monoclinic NaSH (P21/m)
functional: the RPA on formation and cohesion (on PBEsol's orbitals)
RPA atomization energy per atom: 2.84 eV/atom
ACFDT-RPA formation energy: -0.83 eV/atom
lab value: NaSH (II, R-3m): formation enthalpy = -56.5 kcal/mol

beta-Ca3Al2N4
functional: the RPA on formation and cohesion (on PBEsol's orbitals)
RPA atomization energy per atom: 4.58 eV/atom
ACFDT-RPA formation energy: -1.22 eV/atom

tetragonal Zr2Zn (I4/mmm)
functional: the RPA on formation and cohesion (on PBEsol's orbitals)
RPA atomization energy per atom: 4.54 eV/atom

monoclinic Li5In (C2/m)
functional: the RPA on formation and cohesion (on PBEsol's orbitals)
RPA atomization energy per atom: 1.80 eV/atom